When an O atom (bonded to 2 In and 2 Zn; 3.00 Å from the defect) at interstitial H (charge -1; as H on metal; nearest metals Zn at 1.7 Å, In at 1.9 Å, Zn at 2.5 Å, Zn at 3.2 Å and In at 3.3 Å) in amorphous InZnO_x (In/Zn = 1/1) is calculated with LAK on r2SCAN geometries (remark: such values missed their lab check; a learned potential made the glass; usually not the lowest form at this charge), the quadrupole coupling C_Q of ¹⁷O is 2.68 MHz.
When O-site vacancy in amorphous quaternary In–Ga–Zn–O, In:Ga:Zn = 1:2:1 (E_F − E_CBM = 0, Δμ = 0 with respect to ½O₂) is calculated with HSE06 (remark: a learned potential made the glass; not checked against measurements), the standard deviation over samples of the formation energy at the most stable site (charge +2) is 0.29 eV and the standard deviation over samples of the formation energy at the most stable site (charge 0) is 0.13 eV.
When the aqueous conversion of [NbO(C3H2O4)(OH)2(H2O)]⁻ (distorted octahedral, singlet, ligand bound by 2 carboxyl O) to [NbO(C3H2O4)(OH)2]⁻ (square pyramidal, singlet, ligand bound by 2 carboxyl O) (balanced by liquid water; ligand, in any protonation state: malonate) is calculated with LC-ωPBE-D3(BJ)/SMD//B3LYP-D4 with no outer waters (remark: not checked against measurements), the standard Gibbs energy change at 25 °C is 2.8 kJ/mol.
When the reaction Ru(CH3C(O)CHC(CH2)O)(acac)2* → Ru(acac)2* + CH3C(O)CHC(CH2)O* on Ru(10-15) (acac: acetylacetonate) is calculated with optB88-vdW//rev-vdW-DF2 (remark: the same calculation in rev-vdW-DF2 missed its lab check), the activation barrier from the adsorbed reactant is 0.66 eV.
When the reaction O-SiMe3* + Hf(NEtMe)4 → O-Hf(NEtMe)3* + SiMe3(NEtMe) (inhibitor's displacement; following O-H* + SiMe3(NMe2) → O-SiMe3* + HNMe2; the grafted Si is bonded to one O of the surface) on α-cristobalite SiO2(101) with 4.9 single silanols per nm² (1.63 nm² cell) is calculated with ωB97M-V//r2SCAN+rVV10 (remark: not checked against measurements; other bonds change too), the reaction energy (from the separated reactants to the separated products) is -2.00 eV and the reaction energy (from the separated reactants to the adsorbed products, before desorption) is -1.01 eV.
When OH adsorbed on amorphous HfO2 with 6.7 OH per nm² (molecular adsorption, coverage 0.84 nm⁻²) is calculated with RPBE-D3//r2SCAN+rVV10 (remark: not checked against measurements; one small patch, and a learned potential made the glass), the adsorption energy (negative if bound) is -1.32 eV.
We ran PBEsol on Zn at the Σ7 (321)[-111] symmetric tilt grain boundary in fcc Cu (one solute atom per 0.96 nm²) (remark: the same calculation in r2SCAN missed its lab check) and found that its segregation energy from a substitutional site in bulk Cu (negative if bound) (most stable site) is -0.15 eV.
When the reaction [CH3O3S]* + MoCl5 → Cl* + [CH3O3S]MoCl4 at a full inhibitor layer of methanesulfonic acid (bound by MeSO3H + OH* → CH3SO3* + H2O; 3.6 per nm²), less one molecule per cell, on amorphous Al2O3 with 7.2 OH per nm² (1.11 nm² cell) is calculated with r2SCAN+rVV10 (remark: not checked against measurements; from a constrained structure, not a true saddle; one patch of a glass that a learned potential made; the slab has a lower form), the transition-state energy (relative to the separated reactants) is -0.14 eV and the activation barrier (from the adsorbed state) is 0.99 eV.
We ran transition-state theory on optB88-vdW//r2SCAN+rVV10 on the reaction Ru(EtCp)2 → C14H17Ru* + H* (by C-H scission, on the surface's metal atoms; Ru(EtCp)2 = bis(ethylcyclopentadienyl)ruthenium) at a full inhibitor layer of CF3COOH (bound by CF3COOH → C2O2F3* + ½ H2; 5.6 per nm²) on TiN(100) (clean surface) (1.78 nm² supercell, gas pressure 10 Pa) (remark: not checked against measurements; from a constrained structure, not a true saddle; the final products' energy is unknown; with estimated vibrations) and found that its log10 of the net rate per site in s⁻¹, ignoring competing reactions (150 °C) is -39.3, its log10 of the net rate per site in s⁻¹, ignoring competing reactions (250 °C) is -32.0 and its log10 of the net rate per site in s⁻¹, ignoring competing reactions (350 °C) is -27.0.
When the reaction O-H* + Ru(cymene)(chd) → O-Ru(cymene)(chd·H)* (Ru(cymene)(chd) = (1,3-cyclohexadiene)(p-cymene)ruthenium) on Cu2O(100) with 5.6 bridging OH per nm² (a model of copper's native oxide) (1.43 nm² cell) is calculated with rev-vdW-DF2//r2SCAN+rVV10 (remark: not checked against measurements), the reaction energy (from the separated reactants to the adsorbed products) is -0.17 eV.
When wurtzite AlN with La on 33.3% of the cation sites ((0001) film at +1% biaxial strain, one quasi-random Al32La16N48 cell, single domain) is calculated with LDA (remark: not checked against measurements), the elastic constant C11 is 190 GPa, the elastic constant C12 is 108 GPa, the elastic constant C13 is 105 GPa, the elastic constant C33 is 229 GPa and the elastic constant C44 is 42 GPa.
We ran ωB97M-V//ωB97X-D3(BJ) on the gas-phase dissociative ionization e⁻ + GeMe3(OAc) → GeMe2(OAc)⁺ + CH3 + 2 e⁻ (remark: not checked against measurements) and found that its thermochemical threshold energy at 0 K is 9.12 eV.